Q: What does GW (G0W0@r2SCAN) give for Al2GeO5 in #58?
A: The calculated minimum vertical gap between the valence and conduction bands is 7.14 eV, the Z(VBM) is 0.81, the quasiparticle renormalization factor Z at the CBM is 0.86, the calculated E_gap with SO coupling is 7.14 eV and the calculated direct gap Eg,dir with spin-orbit coupling included is 7.14 eV.

Task: estimate the DFT-r2SCAN result for Al3Au3Sr in #59.
Answer: elastic modulus c11 159 GPa, elastic modulus c12 86.2 GPa, elastic modulus c13 71.5 GPa, elastic modulus c22 118 GPa, elastic modulus c23 54.9 GPa and elastic modulus c33 161 GPa